DFT results

isolated system of one neutral sulfur atom and one neutral lutetium atom, energy: CM frame, scattering: classical, potential: repulsive part, state: lowest found by scalar-relativistic Hartree-Fock (remark: not checked against measurements) -> σMT(E = 100 eV) 4.11 Å², σMT(E = 300 eV) 2.50 Å², σMT(E = 1000 eV) 1.30 Å², σMT(E = 3000 eV) 0.668 Å²
isolated system of one neutral scandium atom and one neutral zirconium atom, energy: CM frame, scattering: classical, potential: repulsive part, state: lowest found by scalar-relativistic MP2 (remark: not checked against measurements; far from CCSD(T), as second order isn't enough) -> σMT(E = 100 eV) 4.01 Å², σMT(E = 300 eV) 2.47 Å², σMT(E = 1000 eV) 1.30 Å²
isolated system of one neutral sulfur atom and one neutral cadmium atom, energy: CM frame, scattering: classical, potential: repulsive part, state: lowest found by scalar-relativistic Hartree-Fock (remark: not checked against measurements) -> σMT(E = 100 eV) 3.92 Å², σMT(E = 300 eV) 2.39 Å², σMT(E = 1000 eV) 1.28 Å², σMT(E = 3000 eV) 0.616 Å²
an isolated pair of neutral N and Co atoms, lowest electronic state found, classical scattering by the repulsive part of the potential, by centre-of-mass energy by scalar-relativistic MP2 (remark: not checked against measurements; far from CCSD(T), as second order isn't enough) -> σMT(E = 100 eV) 1.83 Å², σMT(E = 300 eV) 1.10 Å²
isolated system of one neutral nitrogen atom and one neutral germanium atom, energy: CM frame, scattering: classical, potential: repulsive part, state: lowest found by scalar-relativistic ωB97M-V (remark: not checked against measurements) -> σMT(E = 100 eV) 2.31 Å², σMT(E = 300 eV) 1.29 Å², σMT(E = 1000 eV) 0.608 Å², σMT(E = 3000 eV) 0.267 Å²
isolated system of one neutral sodium atom and one neutral cadmium atom, energy: CM frame, scattering: classical, potential: repulsive part, state: lowest found by scalar-relativistic PBE0 (remark: not checked against measurements) -> σMT(E = 100 eV) 3.59 Å², σMT(E = 300 eV) 2.11 Å², σMT(E = 1000 eV) 1.03 Å², σMT(E = 3000 eV) 0.489 Å²
an isolated pair of neutral Ne and Si atoms, lowest electronic state found, classical scattering by the repulsive part of the potential, by centre-of-mass energy by scalar-relativistic r2SCAN (remark: not checked against measurements) -> σMT(E = 100 eV) 2.20 Å², σMT(E = 300 eV) 1.27 Å², σMT(E = 1000 eV) 0.519 Å², σMT(E = 3000 eV) 0.207 Å²
an isolated pair of neutral Ne and Cl atoms, lowest electronic state found, classical scattering by the repulsive part of the potential, by centre-of-mass energy by scalar-relativistic Hartree-Fock (remark: not checked against measurements) -> σMT(E = 100 eV) 2.32 Å², σMT(E = 300 eV) 1.31 Å², σMT(E = 1000 eV) 0.603 Å², σMT(E = 3000 eV) 0.239 Å²
isolated system of one neutral carbon atom and one neutral rhenium atom, energy: CM frame, scattering: classical, potential: repulsive part, state: lowest found by scalar-relativistic MP2 (remark: not checked against measurements) -> σMT(E = 100 eV) 2.57 Å², σMT(E = 300 eV) 1.58 Å², σMT(E = 1000 eV) 0.793 Å², σMT(E = 3000 eV) 0.372 Å²
isolated system of one neutral beryllium atom and one neutral nickel atom, energy: CM frame, scattering: classical, potential: repulsive part, state: lowest found by scalar-relativistic CCSD(T) (remark: not checked against measurements) -> σMT(E = 100 eV) 1.62 Å², σMT(E = 300 eV) 0.889 Å², σMT(E = 1000 eV) 0.375 Å², σMT(E = 3000 eV) 0.150 Å²
isolated system of one neutral hydrogen atom and one neutral zirconium atom, energy: CM frame, scattering: classical, potential: repulsive part, state: lowest found by scalar-relativistic CCSD(T) (remark: not checked against measurements) -> σMT(E = 100 eV) 1.11 Å², σMT(E = 300 eV) 0.501 Å², σMT(E = 1000 eV) 0.165 Å², σMT(E = 3000 eV) 0.0519 Å²
isolated system of one neutral boron atom and one neutral selenium atom, energy: CM frame, scattering: classical, potential: repulsive part, state: lowest found by scalar-relativistic PBE0 (remark: not checked against measurements) -> σMT(E = 100 eV) 2.23 Å², σMT(E = 300 eV) 1.19 Å², σMT(E = 1000 eV) 0.533 Å², σMT(E = 3000 eV) 0.213 Å²
isolated system of one neutral bromine atom and one neutral platinum atom, energy: CM frame, scattering: classical, potential: repulsive part, state: lowest found by scalar-relativistic LDA (remark: not checked against measurements) -> σMT(E = 100 eV) 4.78 Å², σMT(E = 300 eV) 3.19 Å², σMT(E = 1000 eV) 1.84 Å², σMT(E = 3000 eV) 1.01 Å²
isolated system of one neutral silicon atom and one neutral bromine atom, energy: CM frame, scattering: classical, potential: repulsive part, state: lowest found by scalar-relativistic PBE0 (remark: not checked against measurements) -> σMT(E = 100 eV) 3.65 Å², σMT(E = 300 eV) 2.05 Å², σMT(E = 1000 eV) 1.01 Å², σMT(E = 3000 eV) 0.468 Å²
isolated system of one neutral aluminum atom and one neutral lanthanum atom, energy: CM frame, scattering: classical, potential: repulsive part, state: lowest found by scalar-relativistic MP2 (remark: not checked against measurements) -> σMT(E = 100 eV) 4.54 Å², σMT(E = 300 eV) 2.51 Å², σMT(E = 1000 eV) 1.23 Å², σMT(E = 3000 eV) 0.584 Å²
isolated system of one neutral neon atom and one neutral gallium atom, energy: CM frame, scattering: classical, potential: repulsive part, state: lowest found by scalar-relativistic CCSD(T) (remark: not checked against measurements) -> σMT(E = 100 eV) 2.70 Å²